Calculated properties

1. TaHfLaBaO4N2 (010) (space group Cmc21): r2SCAN+rVV10 semilocal ionisation energy 2.02 eV, semilocal electron affinity -0.04 eV